DFT results

SiHCl3(a) → SiCl3(a) + H(a) on Si-terminated t-MoSi2(112) predosed to a coverage of 12.1 O atoms/nm², cell cross-section 1.24 nm^2; RPBE//rev-vdW-DF2 (remark: the surface itself rearranges; the layer rearranges into a lower form than its reference; the layer has a lower arrangement that the search missed; may include a further rebuilding of the surface; only an estimate, as no saddle converged); reverse activation barrier from the separately adsorbed products: 1.53 eV
CO* → C* + O* on CO-precovered Mo(110) (7.1 CO/nm²), cell cross-section 1.12 nm^2; rev-vdW-DF2 (remark: this method missed its lab check on clean surfaces' barriers; the layer rearranges into a higher form than its reference, and a lower one may exist; the barrier may be too high, as the path starts above the reactants' lowest state); reverse activation barrier from the separately adsorbed products: 2.79 eV
reaction Sc(cyclo[CCHCHCHCH])* → Sc* + cyclo[CCHCHCHCH]* on Al/Sc-terminated Al3Sc(111) precovered with 13.8 Al per nm², cell cross-section 1.16 nm^2; r2SCAN+rVV10//rev-vdW-DF2 (remark: the same calculation in rev-vdW-DF2 missed its lab check on clean surfaces' barriers; DFT didn't follow the whole path); reverse activation barrier from the separately adsorbed products: 0.34 eV; energy of the transition state less that on the clean surface, both relative to the gas: 0.75 eV
H loss from adsorbed AlH(CH3)2 to give Al(CH3)2* and H* on Al/Ni-terminated NiAl(110) with 12.8 atoms/nm² of predeposited Al, cell cross-section 0.94 nm^2; r2SCAN+rVV10//rev-vdW-DF2 (remark: the same calculation in rev-vdW-DF2 missed its lab check on clean surfaces' barriers; an adsorbed state may be short-lived; the surface itself rearranges); reverse activation barrier from the separately adsorbed products: 0.04 eV
reaction Ru(cyclo[CH2CHCHCHCHCH])* → Ru* + cyclo[CH2CHCHCHCHCH]* on Ru(0001) precovered with 9.8 O per nm², cell cross-section 1.02 nm^2; rev-vdW-DF2 (remark: this method missed its lab check on clean surfaces' barriers; the layer rearranges into a higher form than its reference, and a lower one may exist; an adsorbed state may be short-lived; the barrier may be too high, as the path starts above the reactants' lowest state; DFT didn't follow the whole path); reverse activation barrier from the separately adsorbed products: 1.89 eV
reaction Ti(N(CH3)2)4* → Ti(N(CH3)2)3* + N(CH3)2* on Si-terminated C54-TiSi2(111) precovered with 8.8 Si per nm², cell cross-section 1.82 nm^2; rev-vdW-DF2 (remark: this method missed its lab check on clean surfaces' barriers; the surface itself rearranges; the barrier may be far too high, as the path may not begin at the reactant's lowest pose; the search may have missed a lower arrangement of the layer; DFT didn't follow the whole path); reverse activation barrier from the separately adsorbed products: 1.50 eV
reaction Rh(C2H4)2(acac)* → Rh(CH3C(O)CHC(CH2)O)(C2H4)2* + H* on Rh(111) precovered with 23.5 B per nm², 1.57 nm² cell, acac: acetylacetonate; optB88-vdW//rev-vdW-DF2 (remark: the same calculation in rev-vdW-DF2 missed its lab check on clean surfaces' barriers; the surface itself rearranges; the layer rearranges into a lower form than its reference; the layer has a lower arrangement that the search missed; the search may have missed a lower arrangement of the layer); reverse activation barrier from the separately adsorbed products: 3.40 eV
fragmentation of surface-bound Co(CO)3(NO) into surface-bound Co(CO)2(NO) and CO on silicon-terminated CoSi2(111) with 16.1 predeposited silicon atoms per square nanometer, cell cross-section 1.12 nm^2; RPBE//rev-vdW-DF2; reverse activation barrier from the separately adsorbed products: 0.69 eV; energy of the transition state relative to the gas-phase reactant: 1.64 eV
O loss from adsorbed HCO to give CH* and O* on the Co/Si termination of CoSi(100) in the presence of preadsorbed Si (13.7 atoms nm⁻²), cell cross-section 1.17 nm^2; RPBE//rev-vdW-DF2 (remark: the barrier may be far too high, as the path may not begin at the reactant's lowest pose); reverse activation barrier from the separately adsorbed products: 2.57 eV
reaction HCl* + O* → OH* + Cl* on Al-terminated θ-CuAl2(001) precovered with 13.7 O per nm², cell cross-section 1.46 nm^2; RPBE//rev-vdW-DF2 (remark: the surface itself rearranges; the layer rearranges into a lower form than its reference; the layer has a lower arrangement that the search missed; the layer rearranges into a higher form than its reference, and a lower one may exist; may include a further rebuilding of the surface; the path may rise further; only an estimate, as no saddle converged); reverse activation barrier from the separately adsorbed products: 2.97 eV